{"compound": "LiTaOsSn", "space_group": "F-43m, no. 216", "method": "MS0", "volume [Å³ per atom]": 15}
{"compound": "Pt7Al", "space_group": "Fm-3m, no. 225", "method": "MACE-MPA-0 (machine-learned potential)", "lowest optical phonon at the zone centre (negative if imaginary) [cm⁻¹]": 36.42}
{"compound": "CrRuP", "space_group": "Pnma, no. 62", "system": "at 2.5 GPa", "method": "r²SCAN", "largest spin moment on one atom [μB]": 3.226, "median energy of the optical transitions [eV]": 2.016}
{"compound": "Mg2LaAu2Ga2", "space_group": "R-3m", "method": "LAK", "density of states within about 0.2 eV of the Fermi level [states/eV per atom]": 0.638}
{"compound": "Ga4BP5", "space_group": "R3m, no. 160", "system": "at 6 GPa", "method": "PBEsol", "remark": "doubtful", "mean electron mass [electron masses]": 0.26}
{"compound": "MgMn2HfO6", "space_group": "R3, no. 146", "method": "PBEsol", "net moment [μB per atom]": 0.8}
{"compound": "ScCl3", "system": "isolated sheet", "method": "HSEsol", "computed band gap [eV]": 5.4}
{"compound": "Cd2Zn5S5Se2", "space_group": "R3m, no. 160", "method": "PET-OMat-S (machine-learned potential)", "bulk modulus [GPa]": 59}
{"compound": "TiS", "space_group": "P-6m2, no. 187", "system": "+2.4% biaxial strain in the (11-20) plane", "method": "MVS", "density of states within about 0.2 eV of the Fermi level [states/eV per atom]": 0.149}
{"compound": "Ga5AlAs4Sb2", "space_group": "P3m1", "method": "PET-OMat-S (machine-learned potential)", "lowest optical phonon at the zone centre (negative if imaginary) [cm⁻¹]": 30.49}
{"compound": "LuGaCl6", "space_group": "C2, no. 5", "method": "r²SCAN+D3(BJ)", "mean electron mass [electron masses]": 1.06}
{"compound": "Np", "space_group": "P4/nmm, no. 129", "system": "+3.6% biaxial strain in the (001) plane, other dimensions held", "method": "PBEsol", "density of states within about 0.2 eV of the Fermi level [states/eV per atom]": 2.722, "mean Fermi velocity [10⁵ m/s]": 1.767, "energy relative to the unstrained cell [meV/atom]": 80.86, "mean in-plane stress, positive in tension [GPa]": 17.86}